Computed values

non-crystalline InGaZnO$_{4}$ formed by cooling at 3 kelvin per picosecond, O atom (bonded to 1 In, 1 Ga and 2 Zn; 3.40 Å from the defect) at interstitial H (charge -1; as a hydroxyl; nearest metals In at 2.5 Å, In at 2.5 Å, In at 2.7 Å, Zn at 2.8 Å and Zn at 2.8 Å) | HSE06 on r²SCAN geometries (remark: such values missed their lab check; a learned potential made the glass; it may ionize in a larger cell; metals trap two of the electrons, and in HSE06 such forms are almost never as stable as charge +1; includes a lasting rearrangement of the glass) | quadrupole coupling C_Q of ¹⁷O: 3.69 MHz